DFT results

Within r²SCAN+rVV10, a surface Rh atom (bonded to 9 Rh, and to Cl and W of the adsorbate; 0.2 Å above the adsorbate-free surface's top heavy atom; one of 2 alike) beside intact adsorbed WCl5 on bare Rh(111) (coverage 1.01 per nm²) (remark: includes a rearrangement of the slab; may be in another magnetic state; at best metastable, as a reacted form is lower) is found to have a shortest bond length Rh-Rh of 2.67 Å, a longest bond length Rh-Rh of 2.80 Å, a bond length Rh-Cl (to the adsorbate) of 2.37 Å and a bond length Rh-W (to the adsorbate) of 2.78 Å.